With r2SCAN+rVV10, we obtain for the (10-10) surface of BaMg2P2 [P-3m1] (ending in half a plane of Ba over MgP) a tensile surface stress averaged over directions of -0.2 N/m. With HSE06, we obtain for a S-on-As antisite defect in CdGa₄As₄S [R3m] (Wyckoff position 3a (0, 0, 0.05)) a transition level above valence band (+1/0) of 1.24 eV and a transition level below conduction band (+1/0) of 0.00 eV. Calculations on Mg₅Pt₄Au(100) [P4/mmm] (terminated by Pt₄Au over 5 Mg) with r²SCAN yield a work function of 4.70 eV. Calculations on a H interstitial defect in HfMo₂O₈ [P3̄1c] (at the defect's most favorable μ limit) with r2SCAN+rVV10 with HSE06 band edges yield a formation energy with Fermi level at valence band top (charge +1) of -2.51 eV, a formation energy with Fermi level at valence band top (charge 0) of 1.31 eV, a formation energy with Fermi level at valence band top (charge -1) of 6.00 eV and a formation energy with Fermi level at valence band top (charge -2) of 10.84 eV.